First-principles data

Q: What does PBEsol give for LaAuS2 (space group No. 12)?
A: The hole mass (harmonic mean over directions) is 0.866 m_e, the shear modulus (Hill average) is 10.18 GPa, the Young's modulus (Hill average) is 28.12 GPa, the Poisson's ratio (Hill average) is 0.382 and the longitudinal speed of sound in a polycrystal is 2.949 km/s.

Q: What does PBEsol give for Mg3In2O6 (space group No. 160) (remark: doubtful)?
A: The hole mass (harmonic mean over directions) is 2.423 m_e.

Task: estimate the rMGGAC result for Mg2AsN3 (space group No. 36).
Answer: hole mass (harmonic mean over directions) 1.326 m_e

Task: estimate the PBEsol result for CaMgW2O8 (space group No. 82) (remark: doubtful).
Answer: hole mass (harmonic mean over directions) 1.922 m_e

Q: What does r²SCAN give for Cu4Mg2SiGeS8 (space group No. 6)?
A: The hole mass (harmonic mean over directions) is 0.779 m_e.

Q: What does r²SCAN+rVV10 give for HfSnGe2O8 (space group No. 47)?
A: The hole mass (harmonic mean over directions) is 1.521 m_e.

Q: What does r²SCAN+D3(BJ) give for B2Ga2Al3As7 (space group No. 160)?
A: The hole mass (harmonic mean over directions) is 0.183 m_e.

Q: What does PBEsol give for RbLi2Sb (space group No. 38) (remark: doubtful)?
A: The hole mass (harmonic mean over directions) is 0.426 m_e.